Simulation summary

Compound	Space group	Functional	Result
Ca2NTl6	#164	r2SCAN+rVV10	magnetic moment 0.00 μB/atom
As2P3SSn6	#65	anisotropic Eliashberg theory in r2SCAN	superconducting temperature by anisotropic Eliashberg theory in r2SCAN 6.5 K